First-principles data

polar orthorhombic (Pca21) ZrO<sub>2</sub> with Ca on 3.12% of the cation sites and compensating vacancies on 1.56% of the O sites, (111) layer under equibiaxial strain of +2%, one Zr<sub>31</sub>CaO<sub>63</sub> special quasi-random cell, domain-wall-free switching with interchange of spacer and polar sublayers / DFT-LDA (remark: the same calculation in r2SCAN+rVV10 missed its lab check; real films switch at far lower fields) / forward intrinsic coercive field (maximum-slope estimate from the switching path) 7.6 MV/cm / intrinsic coercive field from the maximum slope of the switching path, backward 5.2 MV/cm
Ti-doped polar orthorhombic ZrO<sub>2</sub> (Pca2₁) with Ti on 6.25% of cation sites, (111) thin film, in-plane biaxial strain -1%, one Zr<sub>30</sub>Ti<sub>2</sub>O<sub>64</sub> quasirandom supercell, homogeneous ferroelectric switching with the path passing through the tetragonal polymorph / r2SCAN+rVV10 (remark: this method missed its lab check; real films switch at far lower fields) / forward intrinsic coercive field (maximum-slope estimate from the switching path) 9.4 MV/cm / intrinsic coercive field from the maximum slope of the switching path, backward 9.0 MV/cm
w-Ga<sub>0.75</sub>Sc<sub>0.25</sub>N:Al with Al at 50% of cation sites, fully relaxed, one Al<sub>24</sub>Sc<sub>12</sub>Ga<sub>12</sub>N<sub>48</sub> SQS, uniform switching through the layered hexagonal (P6_3/mmc) structure / r2SCAN+rVV10 (remark: this method missed its lab check; real films switch at far lower fields) / forward intrinsic coercive field (maximum-slope estimate from the switching path) 21.2 MV/cm / intrinsic coercive field from the maximum slope of the switching path, backward 20.6 MV/cm
Ca/Nb co-substituted wurtzite GaN with cation-site fractions of 4.17% Ca and 2.08% Nb, fully relaxed, one Ga<sub>45</sub>Ca<sub>2</sub>NbN<sub>48</sub> SQS, uniform switching through the layered hexagonal (P6_3/mmc) structure / DFT-LDA (remark: the same calculation in r2SCAN+rVV10 missed its lab check; real films switch at far lower fields) / forward intrinsic coercive field (maximum-slope estimate from the switching path) 36.8 MV/cm / intrinsic coercive field from the maximum slope of the switching path, backward 36.6 MV/cm
wurtzite AlN with Ga on 50% of the cation sites, stress-free, one quasi-random Al24Ga24N48 cell, uniform polarization reversal through the layered hexagonal structure / DFT (PBEsol) (remark: the same calculation in r2SCAN+rVV10 missed its lab check; real films switch at far lower fields) / forward intrinsic coercive field (maximum-slope estimate from the switching path) 38.4 MV/cm / intrinsic coercive field from the maximum slope of the switching path, backward 38.4 MV/cm
O-deficient orthorhombic Pca2_1 Hf<sub>0.5</sub>Zr<sub>0.5</sub>O<sub>2</sub> with uncompensated vacancies on 1.56% of the O sites, unstressed, one Hf<sub>16</sub>Zr<sub>16</sub>O<sub>63</sub> SQS, uniform polarization inversion, SA-type oxygen displacement across the cation planes, Pbcm structure on the path / r2SCAN meta-GGA (remark: the same calculation in r2SCAN+rVV10 missed its lab check; real films switch at far lower fields) / forward intrinsic coercive field (maximum-slope estimate from the switching path) 15.8 MV/cm / intrinsic coercive field from the maximum slope of the switching path, backward 15.9 MV/cm
wurtzite Al<sub>0.75</sub>Sc<sub>0.25</sub>N carrying Hf on the cation sublattice at 8.33% site occupancy and C on the anion sublattice at 8.33% site occupancy, fully relaxed, one Al<sub>32</sub>Sc<sub>12</sub>Hf<sub>4</sub>C<sub>4</sub>N<sub>44</sub> SQS, uniform switching through the layered hexagonal (P6_3/mmc) structure / r2SCAN meta-GGA (remark: the same calculation in r2SCAN+rVV10 missed its lab check; real films switch at far lower fields) / forward intrinsic coercive field (maximum-slope estimate from the switching path) 14.8 MV/cm / intrinsic coercive field from the maximum slope of the switching path, backward 12.4 MV/cm
polar orthorhombic (Pca21) HfO<sub>2</sub> with Ca on 3.12% of the cation sites and compensating vacancies on 1.56% of the O sites, (111) thin film, in-plane biaxial strain 0%, one Hf<sub>31</sub>CaO<sub>63</sub> quasirandom supercell, homogeneous ferroelectric switching with the path passing through the tetragonal polymorph / r2SCAN meta-GGA (remark: the same calculation in r2SCAN+rVV10 missed its lab check; real films switch at far lower fields) / forward intrinsic coercive field (maximum-slope estimate from the switching path) 18.5 MV/cm / intrinsic coercive field from the maximum slope of the switching path, backward 16.0 MV/cm
polar orthorhombic (Pca21) Hf<sub>0.5</sub>Zr<sub>0.5</sub>O<sub>2</sub> with Sc on 3.12% of the cation sites and Ta on 3.12% of the cation sites, no applied stress, Hf<sub>15</sub>Zr<sub>15</sub>ScTaO<sub>64</sub> quasirandom supercell (one configuration), homogeneous reversal via polar-spacer layer interchange / r2SCAN meta-GGA (remark: the same calculation in r2SCAN+rVV10 missed its lab check; another path to the same state is lower; real films switch at far lower fields) / forward intrinsic coercive field (maximum-slope estimate from the switching path) 12.5 MV/cm / intrinsic coercive field from the maximum slope of the switching path, backward 12.7 MV/cm
wurtzite-structure AlN with an overall cation-site Sc fraction of 41.7% and the dopants placed only in every other basal plane, homogeneous ferroelectric switching via the layered hexagonal (h-BN-like) state, Al<sub>28</sub>Sc<sub>20</sub>N<sub>48</sub> supercell, zero external stress / r2SCAN+rVV10 (remark: this method missed its lab check; real films switch at far lower fields) / forward intrinsic coercive field (maximum-slope estimate from the switching path) 13.4 MV/cm / intrinsic coercive field from the maximum slope of the switching path, backward 13.4 MV/cm
w-GaN:Lu with Lu at 25% of cation sites, fully relaxed, one Ga<sub>36</sub>Lu<sub>12</sub>N<sub>48</sub> SQS, uniform switching through the layered hexagonal (P6_3/mmc) structure / r2SCAN+rVV10 (remark: this method missed its lab check; real films switch at far lower fields) / forward intrinsic coercive field (maximum-slope estimate from the switching path) 27.6 MV/cm / intrinsic coercive field from the maximum slope of the switching path, backward 26.4 MV/cm
polar orthorhombic (Pca21) ZrO<sub>2</sub> with Sc on 6.25% of the cation sites and compensating vacancies on 1.56% of the O sites, (001) layer under equibiaxial strain of +2%, one Zr<sub>30</sub>Sc<sub>2</sub>O<sub>63</sub> special quasi-random cell, domain-wall-free switching with interchange of spacer and polar sublayers / r2SCAN+rVV10 (remark: this method missed its lab check; the path passes a structure below both polar states; real films switch at far lower fields) / forward intrinsic coercive field (maximum-slope estimate from the switching path) 27.8 MV/cm / intrinsic coercive field from the maximum slope of the switching path, backward 24.0 MV/cm
Ti-doped polar orthorhombic HfO<sub>2</sub> (Pca2₁) with Ti on 6.25% of cation sites, Hf<sub>30</sub>Ti<sub>2</sub>O<sub>64</sub> SQS (one configuration), (111) film strained biaxially by -3%, collective polarization reversal, anions crossing the cation planes, Pbcm-mediated / r2SCAN meta-GGA (remark: the same calculation in r2SCAN+rVV10 missed its lab check; real films switch at far lower fields) / forward intrinsic coercive field (maximum-slope estimate from the switching path) 17.2 MV/cm / intrinsic coercive field from the maximum slope of the switching path, backward 16.0 MV/cm
wurtzite polymorph of ZnO missing 6.25% of its lattice oxygen with the resulting vacancies uncompensated, homogeneous ferroelectric switching via the layered hexagonal (h-BN-like) state, Zn<sub>48</sub>O<sub>45</sub> supercell, zero external stress / r2SCAN+rVV10 (remark: this method missed its lab check; real films switch at far lower fields) / forward intrinsic coercive field (maximum-slope estimate from the switching path) 18.9 MV/cm / intrinsic coercive field from the maximum slope of the switching path, backward 18.9 MV/cm
w-AlN:Lu with Lu at 16.7% of cation sites, Al<sub>40</sub>Lu<sub>8</sub>N<sub>48</sub> SQS (one configuration), (0001) film strained biaxially by -1%, homogeneous +P to -P or reverse switching through the layered hexagonal structure / DFT (PBEsol) (remark: the same calculation in r2SCAN+rVV10 missed its lab check; real films switch at far lower fields) / forward intrinsic coercive field (maximum-slope estimate from the switching path) 33.7 MV/cm / intrinsic coercive field from the maximum slope of the switching path, backward 33.7 MV/cm
w-AlN:Gd with Gd at 16.7% of cation sites, Al<sub>40</sub>Gd<sub>8</sub>N<sub>48</sub> SQS (one configuration), (0001) film strained biaxially by -1%, homogeneous +P to -P or reverse switching through the layered hexagonal structure / r2SCAN meta-GGA (remark: the same calculation in r2SCAN+rVV10 missed its lab check; real films switch at far lower fields) / forward intrinsic coercive field (maximum-slope estimate from the switching path) 41.1 MV/cm / intrinsic coercive field from the maximum slope of the switching path, backward 40.3 MV/cm
polar orthorhombic (Pca21) Hf0.5Zr0.5O2 with Al on 6.25% of the cation sites and compensating vacancies on 1.56% of the O sites, (001) film at -1% biaxial strain, one quasi-random Hf15Zr15Al2O63 cell, uniform polarization reversal through the tetragonal structure / DFT (PBEsol) (remark: the same calculation in r2SCAN+rVV10 missed its lab check; the tetragonal structure is distorted; real films switch at far lower fields) / forward intrinsic coercive field (maximum-slope estimate from the switching path) 8.1 MV/cm / intrinsic coercive field from the maximum slope of the switching path, backward 6.2 MV/cm
O-doped wurtzite Al<sub>0.75</sub>Sc<sub>0.25</sub>N with O on 6.25% of anion sites and charge-compensating vacancies on 2.08% of cation sites, fully relaxed, one Al<sub>35</sub>Sc<sub>12</sub>N<sub>45</sub>O<sub>3</sub> SQS, uniform switching through the layered hexagonal (P6_3/mmc) structure / r2SCAN meta-GGA (remark: the same calculation in r2SCAN+rVV10 missed its lab check; real films switch at far lower fields) / forward intrinsic coercive field (maximum-slope estimate from the switching path) 20.5 MV/cm / intrinsic coercive field from the maximum slope of the switching path, backward 18.3 MV/cm
w-GaN:B with B at 16.7% of cation sites, Ga<sub>40</sub>B<sub>8</sub>N<sub>48</sub> SQS (one configuration), (0001) film strained biaxially by -3%, homogeneous +P to -P or reverse switching through the layered hexagonal structure / r2SCAN+rVV10 (remark: this method missed its lab check; real films switch at far lower fields) / forward intrinsic coercive field (maximum-slope estimate from the switching path) 47.9 MV/cm / intrinsic coercive field from the maximum slope of the switching path, backward 46.1 MV/cm
w-Al<sub>0.67</sub>Sc<sub>0.33</sub>N:Lu with Lu at 8.33% of cation sites, fully relaxed, one Al<sub>28</sub>Sc<sub>16</sub>Lu<sub>4</sub>N<sub>48</sub> SQS, uniform switching through the layered hexagonal (P6_3/mmc) structure / r2SCAN+rVV10 (remark: this method missed its lab check; real films switch at far lower fields) / forward intrinsic coercive field (maximum-slope estimate from the switching path) 11.2 MV/cm / intrinsic coercive field from the maximum slope of the switching path, backward 10.8 MV/cm
polar orthorhombic (Pca21) HfO<sub>2</sub>, (101) thin film, +1% biaxial misfit strain, collective polarization reversal with O²⁻ moving across the cation layers, via space group Pbcm / DFT (PBEsol) (remark: the same calculation in r2SCAN+rVV10 missed its lab check; real films switch at far lower fields) / forward intrinsic coercive field (maximum-slope estimate from the switching path) 19.0 MV/cm / intrinsic coercive field from the maximum slope of the switching path, backward 19.0 MV/cm
w-GaN:Dy with Dy at 33.3% of cation sites, fully relaxed, one Ga<sub>32</sub>Dy<sub>16</sub>N<sub>48</sub> SQS, uniform switching through the layered hexagonal (P6_3/mmc) structure / r2SCAN meta-GGA (remark: the same calculation in r2SCAN+rVV10 missed its lab check; real films switch at far lower fields) / forward intrinsic coercive field (maximum-slope estimate from the switching path) 23.5 MV/cm / intrinsic coercive field from the maximum slope of the switching path, backward 24.4 MV/cm
wurtzite AlN with Sc on 16.7% of the cation sites, (0001) film at +1% biaxial strain, one quasi-random Al40Sc8N48 cell, uniform polarization reversal through the layered hexagonal structure / r2SCAN+rVV10 (remark: this method missed its lab check; real films switch at far lower fields) / forward intrinsic coercive field (maximum-slope estimate from the switching path) 26.2 MV/cm / intrinsic coercive field from the maximum slope of the switching path, backward 26.4 MV/cm
orthorhombic ZrO<sub>2</sub> (Pca21, No. 29) with 6.25% of its cations replaced by Y, one (001) cation plane being filled before the adjacent one is started, and 1.56% of its O sites left vacant to balance the charge, Zr<sub>30</sub>Y<sub>2</sub>O<sub>63</sub> cell at zero stress, coherent polarization reversal via the tetragonal structure / DFT-LDA (remark: the same calculation in r2SCAN+rVV10 missed its lab check; real films switch at far lower fields) / forward intrinsic coercive field (maximum-slope estimate from the switching path) 7.8 MV/cm / intrinsic coercive field from the maximum slope of the switching path, backward 6.6 MV/cm